First-principles data

1. AlSb(110) slab, 6.5 Å slab: PBEsol+D3 calculated band gap E_g 0.00 eV; vs experiment: bulk AlSb (zincblende, F-43m): band gap = 1.62 eV
2. Cs2IBr (space group I4/mmm), Te substituting for Br, under -0.8% of biaxial strain in the (001) plane, 1 in 8: PBEsol substitutional energy 3.15 eV
3. InScGaAlO6 (space group No. 8): WC (remark: doubtful) hole effective mass (harmonic mean over directions) 2.130 m_e
4. InCu3O2(0001) slab (space group No. 166), 6.5 Å slab: PBEsol valence band maximum below the vacuum level 4.80 eV
5. HfTaSi (space group No. 69), Nb_Ta defect, 12.5% Nb doping: PBE lattice constant a 5.162 Å, b 8.819 Å, unit-cell edge length c 9.121 Å, average distance from the dopant site to its 15 nearest neighbors 3.096 Å, relative variation of the volume per atom 0.089 %
6. GaAl3As3Bi(11-20) slab (space group No. 160), 10.3 Å slab: LAK valence band maximum below the vacuum level 4.78 eV
7. YInAl6O12 (space group P1): MACE-MPA-0 (machine-learned potential) mean atomic volume 11.1 Å^3/atom
8. ordered Cd0.5Hg0.5Se0.5Te0.5(11-20) slab (space group No. 156), 11.4 Å slab: HSEsol calculated band gap E_g 1.45 eV
9. SrAl2Si2(11-20) slab (space group No. 164), 8.4 Å slab: PBE+D3 valence band maximum below the vacuum level 3.65 eV
10. melilite-type La2Si3N4O3(100) slab, 3.9 Å slab: HSE03 calculated minimum direct energy gap 3.504 eV
11. La3YAl4O12 (space group No. 229): PBE mean atomic volume 10.9 Å^3/atom
12. ordered NbAs0.5P0.5 (space group No. 9), neutral P_i defect, vs. pure elements, 32 atoms/cell: PBEsol defect formation energy 2.55 eV